Simulation summary

formula  space group  system  lab value  method  remark  result
NaCuZnSiS4  I-4  (101) surface  -  r2SCAN  -  surface energy per unit area 0.33 J/m2
Pb2Bi25ThAsSe27  Cm, #8  -  -  r²SCAN+rVV10  -  average volume per atom 30.0 Å³ per atom
Ta2SiO7  C2/c, #15  -  -  r2SCAN  -  formation energy -3.03 eV per atom
BaNdAlO4  P212121  -  -  HSE06  4f levels left out  computed bandgap 5.86 eV
Ru3Al2Si2  I4/mmm, #139  -  -  r2SCAN  -  total magnetic moment per atom 0.00 μ_B/atom
TiB4O2N4  P-1, #2  (001) face  -  r2SCAN  -  surface energy per unit area 0.06 J/m2
SnSbTeSI  R-3m, #166  -  -  r²SCAN+rVV10  -  average volume per atom 31.4 Å³ per atom
rutile-type ZrO2  P42/mnm  -  -  r2SCAN  -  total magnetic moment per atom 0.00 μ_B/atom
Mg2BeB5  R-3m, #166  (0001) face  -  r2SCAN  -  surface energy per unit area 0.99 J/m2
Ca16AuTi15O48  P1  -  -  r²SCANh  the magnetic order is undecided  site magnetic moment (max.) 0.36 μ_B
danburite (CaSi2B2O8)  -  -  shear modulus 64.2 GPa (danburite, single crystal, 298 K, isotropic aggregate value)  r2SCAN  -  shear modulus 69 GPa; E 171 GPa
ordered SnTe0.5Se1.5  R-3m, #166  -  -  r²SCAN+rVV10  -  total magnetic moment per atom 0.00 μ_B/atom